First-principles data

r2SCAN+rVV10 gives P6/mmm SrPd5(10-10) on Fm-3m CaSe(100) (remark: this method failed a lab check: work of separation) a separation work of 1.32 J/m^2.
r2SCAN+rVV10 predicts that trigonal SiTe2(10-10) grown on monoclinic MoTe2(001) has a separation work of 0.172 J/m^2, a shortest nearest-neighbour distance across the interface of 3.69 Å and a Φ(SiTe2) − Φ(MoTe2) of 0.00277 eV.